vitreous Si$_4$O$_5$N$_2$, one HF molecule, at one supercell's bottleneck, ringed by 8 Si, 1 N and 7 O atoms and centred 2.34 Å from the nearest atom of the empty host, with a closest H–O contact of 1.80 Å by r2SCAN+rVV10 (remark: a learned potential made the glass; for the intact gas, which may also react with the glass; one of the path's saddles is unconfirmed, so the barrier may be too low; the top is approximate, as no saddle converged) => length of the hop over the barrier 3.4 Å, largest net move of an atom of the glass in the hop over the barrier 0.1 Å, barrier of that single hop from its shallower side (at coarser settings) 0.34 eV, barrier of that single hop from its deeper side (at coarser settings) 0.35 eV
aqueous cleavage of the Si-O bond of Si(CH=CH2)(OH)2-OSiH3 (a cluster model of a low-k film or a silane's monolayer) by H3PO4, microsolvated by 3 extra waters, 1 mol/L etchant, associative route by LC-ωPBE-D3(BJ)/SMD//B3LYP-D4 (remark: this method missed its lab check) => Gibbs energy of the reactant complex relative to the separated reactants (25 °C) 20.5 kJ/mol, Gibbs energy of the first transition state relative to the separated reactants (Si-O forms, 25 °C) 58.1 kJ/mol, Gibbs energy of the first intermediate relative to the separated reactants (adduct, 25 °C) 53.6 kJ/mol, Gibbs energy of the second transition state relative to the separated reactants (H transfer, 25 °C) 80.7 kJ/mol, Gibbs energy of the second intermediate relative to the separated reactants (adduct, 25 °C) 67.7 kJ/mol, Gibbs energy of the product complex relative to the separated reactants (25 °C) 20.2 kJ/mol
Ir in No. 225, freestanding 0.89-nm-thick (111)-oriented thin film, 4-layer slab by PBEsol on rescaled r2SCAN geometries => density of states at the Fermi level 0.952 states/(eV atom)
the reaction 3 Mo(PF3)6(g) + SiH4(g) → Mo3Si(s) + 18 PF3(g) + 2 H2(g) by ωB97M(2) with measured sublimation enthalpies and rev-vdW-DF2's formation energy of the solid (remark: the same calculation in ωB97M-V missed its lab check) => reaction enthalpy at 298 K 7.60 eV
wurtzite Al$_{0.75}$Sc$_{0.25}$N containing 8.33 at.% gallium relative to total cations, (0001) epitaxial film, -1% biaxial strain, alloy modeled by one Al$_{32}$Sc$_{12}$Ga$_4$N$_{48}$ SQS by GGA-PBEsol (remark: not checked against measurements) => static permittivity perpendicular to c (at fixed strain) 9.63, static permittivity along c (at fixed strain) 12.16
gas-phase dissociative ionization e⁻ + GaEt2Cl → GaEtCl + C2H5⁺ + 2 e⁻ by r2SCAN-D4//ωB97X-D3(BJ) (remark: not checked against measurements) => thermochemical threshold energy at 0 K 10.95 eV
a-InGaZnO$_4$ cooled at a rate of 3 × 10¹² K/s, O atom (neighbours In at 2.06 Å (which has 6 O), In at 2.09 Å (5 O), In at 2.13 Å (6 O)), pristine structure from quench run 4, 1 eV line broadening, absolute energy scale set by the measured peak of ZnO by r2SCAN with half a core hole (remark: such values missed their lab check; a learned potential made the glass) => onset of the O K-edge absorption (where the cross-section reaches 0.25 Mb) 531.14 eV, centroid of the O K-edge absorption (over 528 to 548 eV) 538.49 eV, peak energy of the O K-edge absorption (1st of 3 peaks) 533.1 eV, peak energy of the O K-edge absorption (2nd of 3 peaks) 537.9 eV, peak energy of the O K-edge absorption (3rd of 3 peaks) 541.5 eV
CH$_3$CH$_2$CH* → CH$_3$CH$_2$C* + H* on Ru(10-11) by rev-vdW-DF2 (remark: this method missed its lab check) => activation barrier from the adsorbed reactant 0.20 eV
polar orthorhombic (Pca21) ZrO$_2$ with Sc on 6.25% of the cation sites and compensating vacancies on 1.56% of the O sites, coherently strained (111) film, -3% biaxial, disorder represented by one Zr$_{30}$Sc$_2$O$_{63}$ quasirandom cell, single ferroelectric domain, 1-axis long, 3-axis parallel to the fluorite-referenced polarization by r2SCAN+rVV10 (remark: not checked against measurements) => piezoelectric constant d33,f of a clamped film (along its normal) -4.32 pm/V
gaseous ReO⁺, quintet, cation of: rhenium monoxide by r2SCAN-D4//ωB97X-D3(BJ) (remark: a ground state's spin is unsure) => electronic energy of the triplet relative to the quintet 0.25 eV
Si(100)-(2×1), with one H on each dimer atom, carrying the product of Mo(CO)6 → Mo(CO)5* + CO, H2 adsorbed, 1.18 nm² surface unit cell, gas-phase pressure of 10 Pa by transition-state theory on HSE06-D3(BJ)//r2SCAN+rVV10 (remark: not checked against measurements) => log10 of the equilibrium fractional coverage by the intact molecule, ignoring reactions (250 °C) -6.8
pristine (110) facet of W, ordered monolayer of the carboxylic acid C9H18O2 (R-COOH → RCOO* + ½ H2, R = octyl) by r2SCAN+rVV10 on rev-vdW-DF2 geometries (remark: not checked against measurements; a small difference, which magnifies errors; at one density or more, a carboxylate has bent over, and binds through its carbon too) => reaction energy per added molecule (on going from 3.54 to 4.04 per nm², negative if favourable) -1.8 eV, reaction energy per added molecule (on going from 4.04 to 4.72 per nm², negative if favourable) -3.1 eV
the gas-phase reaction Ru(CO)4(CNMe) → Ru(CO)4 + CNMe, CNMe: methyl isocyanide by ωB97M-V//PBE0-D3(BJ) (remark: this method missed its lab check) => bond dissociation enthalpy at 298 K 151.8 kJ/mol, Gibbs energy of reaction at 298 K and 1 bar 107 kJ/mol, Gibbs energy of reaction at 500 K and 1 bar 74 kJ/mol, Gibbs energy of reaction at 700 K and 1 bar 41 kJ/mol
bare W(110) versus amorphous Si3N4 with 4.3 NH2 and 4.3 NH per nm², initial uptake of MoCl5 after the inhibitor tris(dimethylamino)(methyl)silane (100 Pa; a full layer wherever it stays), precursor at 10 Pa by transition-state theory on optB88-vdW//r2SCAN+rVV10 (no better than guessing on published processes) (remark: r2SCAN+rVV10 missed its lab check on sticking probabilities; first steps on ideal surfaces, not a film's selectivity; one patch of a glass that a learned potential made; the slab has a lower form; this approach missed its lab check on selectivity; uptake on Si3N4 may be too high; uptake on W(110) may be too high) => log10 of the uptake rate on W(110) over that on Si3N4 (250 °C) 0.0, log10 of the uptake rate on W(110) over that on Si3N4 (400 °C) 0.0, log10 of the uptake rate on W(110) over that on Si3N4 (550 °C) 0.4
gaseous AlMe(NHtBu), name: (tert-butylamido)(methyl)aluminium by binary-encounter-Bethe (BEB) theory on Hartree-Fock orbitals with an ωB97M-V threshold (remark: not checked against measurements) => total electron-impact ionization cross section at 8 eV 0.292 Å², total electron-impact ionization cross section at 10 eV 0.797 Å², total electron-impact ionization cross section at 12 eV 1.49 Å², total electron-impact ionization cross section at 15 eV 3.16 Å², total electron-impact ionization cross section at 20 eV 7.42 Å², total electron-impact ionization cross section at 30 eV 13.5 Å²
silicon nitride wet-etch step in which water, aided by H$_3$PO$_4$, cleaves the Si-N bond of the model cluster Si(NHSiH$_3$)$_2$(NH$_2$)-NH$_2$ in aqueous solution, microsolvated by 3 extra waters, 1 mol/L etchant, associative route by LC-ωPBE-D3(BJ)/SMD//B3LYP-D4 (remark: this method missed its lab check) => Gibbs energy of the product complex relative to the separated reactants (25 °C) -77.4 kJ/mol
polar orthorhombic (Pca21) ZrO$_2$ with Ca on 3.12% of the cation sites and compensating vacancies on 1.56% of the O sites, coherent with the (001) plane of the polar phase at +3% biaxial strain, in its own most stable orientation, one SQS supercell (Zr$_{31}$CaO$_{63}$) by DFT-LDA (remark: not checked against measurements) => energy relative to the polar Pca21 film -23.1 meV per formula unit
Ga in place of one Mo atom 0.7 Å below the Mo(111) surface by r2SCAN+rVV10 on rescaled rev-vdW-DF2 geometries (remark: the same calculation in rev-vdW-DF2 missed its lab check on pure metals) => substitution energy (Ga taken from gaseous GaH3 minus 3/2 H2, Mo returned to solid Mo) -2.45 eV, segregation energy (from the like site 5.2 Å deep, negative if this site is favored) -1.19 eV
single ruthenium adatom at an A-type step, with its square microfacet, on Co(0001) by transition-state theory on RPBE (remark: the same calculation in r2SCAN+rVV10 missed its lab check on barriers; the prefactor is assumed, and may be tenfold off) => rate per path of descending the step by exchange (25 °C) 5.9e+09 s⁻¹, rate per path of descending the step by exchange (100 °C) 1.9e+10 s⁻¹, rate per path of descending the step by exchange (250 °C) 7.1e+10 s⁻¹
transition state of the gas-phase ligand metathesis of SnCl$_4$ with Al(CH$_3$)$_3$ yielding Sn(CH$_3$)Cl$_3$ and Al(CH$_3$)$_2$Cl, reaction path with spin multiplicity 1 by ωB97X-D3(BJ) => magnitude of the imaginary frequency 91 cm-1, total Hirshfeld charge on the first reactant's atoms 0.16 e
Si-doped InP (F-43m, 6.1×10²⁰ cm⁻³, 3.12% of P sites substituted), periodically arranged neutral impurities, cell dimensions from r2SCAN+rVV10 for the undoped crystal, no spin-orbit interaction by HSE06 on r2SCAN geometries (remark: this method missed its lab check) => calculated change in the band gap (undoped host with as many holes in jellium) -0.007 eV, rise of the absorption edge (undoped host with as many holes in jellium) 0.332 eV, optical effective mass (undoped host with as many holes in jellium) 0.495 m_e, unscreened plasma energy (undoped host with as many holes in jellium) 1.31 eV
hydrogenated amorphous silicon carbide (SiC:H) with 42% H (modelled as Si40C44H60), reaction Si-Si + HCl → Si-Cl + H-Si of one molecule with one Si-Si bond, at one 2.4 Å bond picked for a low transition state, with the attacked Si bonded to 3 C and 1 Si, and the leaving Si to 3 C and 1 Si at angles of 96°, 101° and 118° to the bond by PBE0-D3(BJ) on r2SCAN+rVV10 geometries (remark: the same calculation in r2SCAN+rVV10 missed its lab check on reaction energies; the glass is a bond-switching model; other bonds change too) => reaction energy (from the free gas and the empty glass, negative if favourable) -0.26 eV
CH3CCHC adsorbed on Al-terminated θ-CuAl2(001) by rev-vdW-DF2 (remark: this method missed its lab check; the surface itself rearranges) => formation energy (against CH4(g) and H2(g)) 4.21 eV
Si–Si cleavage step in silicon wet etching by aqueous HF/acetic acid (cluster model Si(SiH$_3$)(OH)$_2$-SiH$_3$), associative reaction path, 1 M etchant as a preformed complex, 3 added explicit waters by r2SCAN-D4/SMD//B3LYP-D4 (remark: this method missed its lab check; the change with temperature is unreliable) => log10 of the Eyring rate per bond in s⁻¹ (80 °C, 1 mol/L of preassociated etchant) 2.1